Calculated properties

Q: What does rev-vdW-DF2//r2SCAN+rVV10 give for the reaction Sn* + F* + SiBr4(g) → SnBr* + SiFBr3(g) at a top Sn atom (originally bonded to 5 O and 1 F) on fluorinated rutile SnO₂(110) surface with F coverage of 9.3 nm⁻² (lateral cell area of 1.29 nm²) (remark: not checked against measurements; sensitive to the slab's thickness)?
A: The ligand uptake energy (negative = exothermic) is -0.89 eV.

Q: What does PBEsol on r2SCAN geometries give for vacancy-mediated La diffusion in IrSi in Pnma (substitutional on the Si site, paired with a Si vacancy, b < a < c setting) (remark: not checked against measurements; may not be converged with the cell's size; the host rearranges differently round the pair and the lone vacancy; in the lowest pair an atom of Ir has filled the Si vacancy and left its own site empty)?
A: The impurity–vacancy binding energy (positive if attractive) is 2.60 eV.

Q: What does r2SCAN meta-GGA give for an In atom (bonded to 5 O; 3.76 Å from the defect) at an O vacancy (charge 0; the missing O was bonded to 4 In; nearest metals In at 1.9 Å, In at 2.3 Å, In at 2.5 Å, In at 2.7 Å and Zn at 3.1 Å) in amorphous In-Zn-O with In:Zn = 5:1 (remark: such values missed their lab check, which had only other elements; a learned potential made the glass; it may ionize in a larger cell)?
A: The ¹¹⁵In C_Q is -116 MHz and the EFG asymmetry parameter η is 0.30.

Q: What does HSE06 hybrid DFT give for a S atom occupying a P lattice site next to a vacancy on the P sublattice in ZB InP (charge +1, spin 1/2, about C1 symmetry, nucleus: P with 4 In at 2.54 to 2.56 Å, 2.56 Å from the atom with the most spin) (remark: this charge is never the stable one; the isotropic part lacks core polarization)?
A: The weakest principal phosphorus-31 hyperfine coupling is 107 MHz, the ³¹P hyperfine parameter Ayy (principal value of intermediate magnitude) is 110 MHz and the largest-magnitude principal value of the ³¹P hyperfine tensor is 179 MHz.

Task: estimate the RPBE on rescaled rev-vdW-DF2 geometries result for outward diffusion of O at the Ru(10-10) surface (the most weakly bound atom of an adsorbed layer of 14.4 O atoms/nm² (10 per cell), with the others left on the surface, from its most stable site 2.15 to 4.3 Å deep to that up to 2.15 Å deep) (remark: not checked against measurements).
Answer: overall energy barrier without zero-point correction 1.27 eV

Task: estimate the r2SCAN meta-GGA result for interstitial Br (Brᵢ) diffusion in anatase TiO₂ in I4₁/amd (path: the lowest for long-range travel, charge +1) (remark: not checked against measurements).
Answer: activation barrier for hopping 1.09 eV, activation volume for migration (positive when the barrier increases with pressure) 1.5 Å^3, strain derivative of the migration barrier for biaxial strain in the (001) plane (tensile positive) -110 meV/%, minimum strain derivative of the migration barrier over orientations, uniaxial stress along [100] (tensile strain positive) -190 meV/% and highest change in migration barrier per unit tensile strain over all orientations, uniaxial stress along [100] 101 meV/%

Task: estimate the DD-RSH-CAM result for interstitial Li in Mg3CdTe4 in P-43m (an ordered alloy) (remark: the guest may have taken a host atom's site; this charge state isn't settled).
Answer: closest lithium–tellurium distance, charge state -1 2.65 Å

Task: estimate the HSE06 hybrid DFT result for a Ga atom occupying an Al lattice site next to a Hf atom occupying an Al lattice site in w-AlN (most stable geometry for each charge state) (remark: its two charges lie on unlike sites or axes; not checked against measurements).
Answer: transition level ε(0/1-) measured from the VBM 5.02 eV, dε(0/-1)/dP, referenced to the VBM 30 meV/GPa and pressure coefficient of the depth of the (0/-1) charge transition level below the conduction band edge 14 meV/GPa

Q: What does binary-encounter-Bethe (BEB) theory on G0W0 levels//ωB97X-D3(BJ) give for gaseous TaCl3(OMe) (name: trichloro(methoxo)tantalum) (remark: not checked against measurements)?
A: The k_ion (Maxwellian electrons, kBT = 2 eV) is 6.2e-16 m³/s, the k_ion (Maxwellian electrons, kBT = 3 eV) is 4.4e-15 m³/s, the k_ion (Maxwellian electrons, kBT = 5 eV) is 2.8e-14 m³/s and the k_ion (Maxwellian electrons, kBT = 10 eV) is 1.4e-13 m³/s.

Q: What does r2SCAN meta-GGA give for an O atom (bonded to 1 Ga and 3 Zn; 3.36 Å from the defect) at an O vacancy (charge 0; the missing O was bonded to 1 In, 1 Ga and 1 Zn; nearest metals Ga at 1.6 Å, In at 1.6 Å, Zn at 2.0 Å, In at 3.3 Å and Zn at 3.4 Å) in amorphous phase of In-Ga-Zn-O with 2:1:2 cation stoichiometry (remark: not checked against measurements; a learned potential made the glass; with the core hole its sign may differ)?
A: The initial-state ΔBE(O 1s) vs. the O mean in the defect-free film is 0.70 eV and the initial-state oxygen 1s core-electron binding energy minus that of the same atom without the defect is 0.18 eV.

Task: estimate the LC-ωPBE-D3(BJ)/SMD//B3LYP-D4 result for the aqueous cleavage of the Si-Si bond of Si(OH)F-Si on an edge of a ten-atom cage cut from silicon and capped with H, as on a (100) face (a cluster model of silicon) by HF2⁻ with NH4⁺ (3 further explicit waters, etchant at 1 mol/L, its parts already together, associative path) (remark: this method missed its lab check).
Answer: ΔG of the reactant complex vs. separated reactants (25 °C) 14.8 kJ mol⁻¹, Gibbs free energy of the first transition state (Si-F bond formation and 2 H transfers) relative to the separated reactants at 25 °C 37.6 kJ mol⁻¹, relative Gibbs energy of intermediate 1 (adduct, 25 °C, separated reactants = 0) 16.5 kJ mol⁻¹, Gibbs free energy ΔG at 25 °C of the second transition state, in which the Si–Si bond breaks, referenced to infinitely separated reactants 66.5 kJ mol⁻¹, ΔG(IM2) relative to isolated reactants (bond cleaved, new group on central atom, T = 25 °C) 55.6 kJ mol⁻¹ and relative free energy of the product complex (PC) at 25 °C, with the sum of the isolated reactants set to zero -90.2 kJ mol⁻¹

Task: estimate the r2SCAN meta-GGA result for an O atom (bonded to 2 Ga and 1 Zn; 3.36 Å from the defect) at an O vacancy holding one H (charge -1; as H on metal; the missing O was bonded to 1 In, 1 Ga and 1 Zn; nearest metals Ga at 1.6 Å, Zn at 1.7 Å, In at 2.5 Å, Zn at 3.2 Å and Ga at 3.2 Å) in amorphous In-Ga-Zn oxide (In:Ga:Zn = 1:2:1) (remark: not checked against measurements; a learned potential made the glass; metals trap two of the electrons, and in HSE06 such forms are almost never as stable as charge +1; without the cell's charged background, about 0.2 eV higher per unit of positive charge; with the core hole its sign may differ).
Answer: initial-state ΔBE(O 1s) vs. the O mean in the defect-free film 0.13 eV and initial-state oxygen 1s core-electron binding energy minus that of the same atom without the defect 0.08 eV

Task: estimate the r2SCAN on HSE06 geometries result for a F atom occupying an O lattice site next to a Fe atom occupying a Ga lattice site in beta-Ga₂O₃ (charge +1, spin 5/2, on the O site with 3 Ga at a mean 1.91 Å and the Ga site with 6 O at a mean 2.00 Å, about C1 symmetry, nucleus: O with 3 Ga at 1.87 to 2.14 Å and 1 Fe at 2.02 Å, 2.02 Å from the atom with the most spin).
Answer: ¹⁷O quadrupole coupling constant -2.46 MHz and local spin population from Voronoi analysis 0.106 electrons

Q: What does LDA on r2SCAN+rVV10 geometries give for a wurtzite Al₀.₆₇Sc₀.₃₃N(0001) film sandwiched between Si-terminated CoSi₂(111) electrodes under short-circuit conditions (8 cation planes thick, ordered alloy with zigzag chains of the rarer cation, fluorite-type CoSi2 strained to fit the film, abrupt single-domain model, polarized from bottom to top, with one N vacancy in the outermost layer at the bottom interface, one per 83 Å², neutral cell) (remark: not checked against measurements; an electrode reconstructed)?
A: The uncorrected energy cost of creating a vacancy, taking N₂ at 0 K as the reference state is 3.05 eV.

Q: What does r2SCAN meta-GGA give for a Zn atom (neighbours O at 1.92, 2.09 and 2.27 Å; nearest metal Zn at 2.65 Å; 3.43 Å from the defect) with the most spin in its sphere at an O vacancy holding one H (charge 0; as H on metal; the missing O was bonded to 2 Ga and 1 Zn; nearest metals Ga at 1.9 Å, Ga at 2.0 Å, Zn at 3.4 Å, Ga at 3.7 Å and Ga at 3.7 Å) in amorphous Ga-Zn-O with Ga:Zn = 1:1 (remark: not checked against measurements; a learned potential made the glass; the isotropic part lacks core polarization; this form is never the stable one in HSE06)?
A: The isotropic part of the ⁶⁷Zn hyperfine interaction is 721 MHz, the ⁶⁷Zn HFC tensor principal value of least magnitude is 710 MHz, the ⁶⁷Zn hyperfine principal value (intermediate in magnitude) is 711 MHz and the ⁶⁷Zn hyperfine principal value (largest in magnitude) is 743 MHz.

Task: estimate the optB88-vdW//rev-vdW-DF2 result for the surface reaction Si(CH₃)₂* → SiCH₃* + CH₃* on η2 CuAl(001) (Al/Cu termination, b < c < a setting) (remark: the same calculation in rev-vdW-DF2 missed its lab check).
Answer: barrier height from the adsorbed reactant to the transition state 0.90 eV